Calculated properties

HISS gives an O vacancy–Cl complex near the amorphous Al2O3/bixbyite In2O3(001) interface (within non-crystalline Al2O3, 0.1 Å from interface no. 1) (remark: one site in one model; shallow levels aren't counted) a stable charge across the gap of bixbyite In2O3 of 1 e.